{"formula": "dried amorphous SiO2 surface exposing strained Si sites (free OH density 1.4 nm⁻²)", "case": "reaction GeH4 → GeH3* + H* (with the H going to the surface's O, opening one of the surface's Si-O bonds), supercell area 1.45 nm², p_gas = 10 Pa", "xc": "transition-state theory on rev-vdW-DF2//r2SCAN+rVV10", "remark": "this method missed its lab check on sticking probabilities; one patch of a glass that a learned potential made; the slab has a lower form", "Arrhenius activation energy for reaction from the adsorbed state (250 °C) [eV]": 1.15, "decadic logarithm of the rate coefficient in s⁻¹ for reaction out of the adsorbed state at 250 °C": 0.9, "log10 kr (reverse reaction, kr in s⁻¹) at 250 °C": -4.7, "log10 of the fraction of impinging molecules that react at 250 °C": -11.5}